First-principles data

formula & space group & case & method & remark & result \\
\hline
dehydrated a-SiO2 surface carrying free OH groups (1.4 per nm²) alongside strained, exposed Si atoms & - & surface Si atom (bonded to 5 O; 2.0 Å below the adsorbate-free surface's top heavy atom) beside reacted SiPh(OMe)3 (split into C8H11O2Si (on O) and CH3O (on Si)), areal coverage of 0.69 per square nanometer & r2SCAN on r2SCAN+rVV10 geometries & one small patch, and a learned potential made the glass; the surface is metastable, as it has a lower form; other products may be lower & ground-state q_Bader(Si) 3.21 e; atoms-in-molecules (AIM) charge on Si with the core vacancy present and its charge counted 3.29 e \\
Si(100)-(2×1), with one OH and one H on each dimer, and every OH on the same side of the row & - & surface Si atom (bonded to H and 2 Si, and to O of the adsorbate; 1.0 Å below the adsorbate-free surface's top heavy atom) beside reacted RuO4 (split into O2Ru (on Si) and 2 × O (on Si)), coverage 0.85 per nm² & r2SCAN on r2SCAN+rVV10 geometries & other products may be lower & ground-state q_Bader(Si) 1.52 e; atoms-in-molecules (AIM) charge on Si with the core vacancy present and its charge counted 0.43 e \\
β-N4Si3 & - & O–vacancy complex (O_N–V_N), net charge 0, on 3-fold N (N–Si distance 1.73 Å) and 3-fold N (N–Si distances 1.73 to 1.74 Å) sites & DFT (r2SCAN) & the vacancy's electrons may be shared out unevenly & Q_Si (Bader, single atom at r = 1.3 Å from the defect centre) 1.71 e; Q_Si (Bader, single atom at r = 1.9 Å from the defect centre) 2.26 e; avg. Bader charge (2 N sites, 2.4 Å from defect center) -2.28 e; avg. Bader charge (2 Si sites, 2.6 Å from defect center) 3.12 e; avg. Bader charge (2 N sites, 3.2 Å from defect center) -2.30 e; Q_Si (Bader, single atom at r = 3.3 Å from the defect centre) 2.14 e \\
bare (010) surface of NiSi (space group Pnma, b < a and b < c) & - & surface Si atom (bonded to 4 Ni and Si, and to C of the adsorbate; 0.1 Å above the adsorbate-free surface's top heavy atom) beside intact adsorbed CF2, areal coverage of 0.89 per square nanometer & r2SCAN on r2SCAN+rVV10 geometries & the thin slab distorts; the surface is metastable, as it has a lower form; at best metastable, as a reacted form is lower; a bond of the surface opens & ground-state q_Bader(Si) 0.87 e; atoms-in-molecules (AIM) charge on Si with the core vacancy present and its charge counted -0.07 e \\
bare amorphous InGaZnO4 & - & Si atom (bonded to 2 H and N, and to O of the surface) of intact adsorbed SiH3(NiPr2), coverage 0.86 per nm² & r2SCAN on r2SCAN+rVV10 geometries & one small patch, and a learned potential made the glass; partly dissociated, with a bond stretched by over 18%; at best metastable, as a reacted form is lower; a bond of the surface opens & ground-state q_Bader(Si) 2.82 e; atoms-in-molecules (AIM) charge on Si with the core vacancy present and its charge counted 2.28 e; increase in the adsorbate's Bader electron population with the core hole (an overestimate of the charge transfer) 0.54 \\
Si-terminated bare CoSi2(111) surface (outermost trilayer Si-Co-Si) & - & surface Si atom (bonded to 3 Co and Si, and to O of the adsorbate; level with the adsorbate-free surface's top heavy atom) beside reacted H2O2 (split into OH (on Si) and OH (on Co and Si)), areal coverage of 0.91 per square nanometer & r2SCAN on r2SCAN+rVV10 geometries & other products may be lower & ground-state q_Bader(Si) 1.18 e; atoms-in-molecules (AIM) charge on Si with the core vacancy present and its charge counted 0.38 e \\
4H-CSi & No. 186 & Si–vacancy complex (Si_C–V_C), polytype 4H, defect charge 0, on two C sites with C–Si distances of 1.89 Å (×4) and 1.88–1.90 Å (×4), respectively & DFT (r2SCAN) & leaves out electrons in basins with no nucleus & Si QTAIM charge (single atom, 1.4 Å from the defect centre, lower-valued of 2 site types there) 1.28 e; Bader charge of one Si atom 1.4 Å from the defect center (higher value of the 2 types at that distance) 1.53 e; avg. Bader charge (2 Si sites, 2.3 Å from defect center) 1.99 e; avg. Bader charge (2 Si sites, 2.7 Å from defect center) 2.47 e; avg. Bader charge (4 C sites, 2.8 Å from defect center) -2.74 e; Q_Si (Bader, single atom at r = 3.1 Å from the defect centre) 2.06 e \\